DFT results

W₁₅CrRh₄₈ in Fmm2 by DFT-r2SCAN -> maximum on-site magnetic moment 2.84 Bohr magnetons, μ_0M 0.00 T, spin polarization ratio at the Fermi energy (absolute value) 0.00 %, energy of the lowest non-ferromagnetic order relative to the ferromagnetic state -6 meV per magnetic atom